Calculated properties

At the optB88-vdW level, a two-dimensional structure of monoclinic ordered W<sub>0.75</sub>Mo<sub>0.25</sub>STe (space group Cm, #8) (thickness of 2 layers) shows a calculated electronic band gap of 1.09 eV.
According to LDA, a two-dimensional structure of Ge<sub>2</sub>Si<sub>10</sub>H<sub>3</sub> (Cl-terminated in place of the outermost H) has an ionization energy of 5.73 eV.
According to PBEsol, orthorhombic Fe<sub>7</sub>Co (space group Fmmm, #69) (remark: doubtful) has a mean atomic volume of 10.1 Å3/atom.
According to LDA, the (110) surface of SrAuBi (space group F-43m) (10.0 Å film) has an ionization energy of 2.94 eV.
At the rVV10 level, Sn incorporated on the In sublattice (Sn<sub>In</sub>) in monoclinic PtInF<sub>6</sub> (space group C2/m, #12) (substitution level 1/4) shows a substitution energy E<sub>sub</sub> of 0.10 eV.
According to rVV10, a neutral In vacancy (site 2 of 2) in MoPt12In3 (space group P4/mmm) (32-atom cell, from the pure elements) has a formation enthalpy of 2.36 eV.
At the MACE-MPA-0 (machine-learned potential) level, Nb3V5Pd (space group Imm2) shows a bulk modulus B of 176 GPa.
According to PBEsol, monoclinic Hf<sub>2</sub>ZrNi<sub>3</sub>PdAs<sub>4</sub> (space group Cm, #8) has a mean atomic volume of 17.6 Å3/atom.
At the optPBE-vdW level, W incorporated on the Ga sublattice (W<sub>Ga</sub>) in cubic FeCo<sub>2</sub>Ga (space group Fm-3m, #225) (substitution level 1/8) shows an electronic density of states near the Fermi level (within about 0.4 eV) of 0.772 states/eV per atom, a spin polarization near the Fermi level of -46.54 %, a total spin moment m<sub>s</sub> of the cell of 41.56 μB and a maximum site-projected spin moment of 2.788 μB.
At the r2SCAN level, hexagonal Ni<sub>5</sub>Cu(11-20) surface (space group P-6m2, #187) (6.1 Å slab) shows a magnetic moment per atom of 0.64 μB per atom.
At the r2SCAN level, a neutral H interstitial defect (H<sub>i</sub>) in tetragonal BaAu<sub>2</sub>GaAl (space group I-4m2, #119) (periodic cell with 25 atoms) shows a greatest distance moved by any host atom of 0.351 Å.
At the r2SCAN level, a neutral Cu vacancy (V<sub>Cu</sub>) (next to 8 Cu and 4 Ni) in tetragonal RhNiCu<sub>6</sub> (space group P4/mmm, #123) (periodic cell with 32 atoms) shows an electronic density of states near the Fermi level (within about 0.4 eV) of 0.797 states/eV per atom.